Calculated properties

Q: What does r²SCAN give for silicon monotelluride in Cmc21?
A: The magnetic moment is 0.0 Bohr magnetons per atom.

Q: What does r²SCAN give for Pd4SiAs in Pnma?
A: The magnetic moment is 0.0 Bohr magnetons per atom.

Q: What does r²SCAN give for an interstitial Cl atom (Cl(i)) in FeCo10B3 in Fm-3m?
A: The relaxation volume of one Cl interstitial is 10.7 Å^3 and the difference in total cell magnetic moment (with minus without one interstitial Cl atom) is 0.23 μ_B.

Q: What does r²SCAN+rVV10 give for SrSb2S4 in P21/c?
A: The cell volume per atom is 25 Å³ per atom.

Task: estimate the r²SCAN result for V3Mn3Si2 in R3m.
Answer: cell volume per atom 12 Å³ per atom

Q: What does r²SCAN give for MgIrSn in F-43m?
A: The compression modulus is 115 GPa.

Task: estimate the HSE06 with spin-orbit coupling where it matters, over all directions result for silver chromate in Pnma.
Answer: average electron effective mass 4.45 mₑ

Q: What does r²SCAN give for CaZn15Si8O40 in P1?
A: The compression modulus is 94 GPa.

Q: What does r²SCAN give for LiCuSnO4 in C2/m?
A: The magnetic moment is 0.0 Bohr magnetons per atom.

Task: estimate the r²SCAN result for the (100) surface of Ag16Ga8B8OS31 in P1.
Answer: E_surf 0.3 J m-2

Q: What does r²SCAN+rVV10 give for Zr3WN6 in Ia-3?
A: The compression modulus is 240 GPa.

Task: estimate the HSE result for Ag2MgSiS4 in I-4.
Answer: calculated minimum direct band gap 3.19 eV and calculated band gap including spin-orbit coupling 2.93 eV